DFT results

With r2SCAN on HSE06 geometries, we obtain for a Mn–Si defect pair (Mn_Ga–Si_Ga) in wurtzite GaN (No. 186) (charge +1, spin 2, about Cs symmetry, nucleus: Ga with 4 N at 1.94 to 1.95 Å, 3.2 Å from the atom with the most spin, mean of 2 alike) (remark: the isotropic part lacks core polarization; in a test radical the isotropic part was over 25% off the all-electron value) an isotropic hf interaction constant a of ⁶⁹Ga of 20.2 MHz and an axial hyperfine coupling constant b of ⁶⁹Ga (with A∥ = a + 2b) of 1.37 MHz.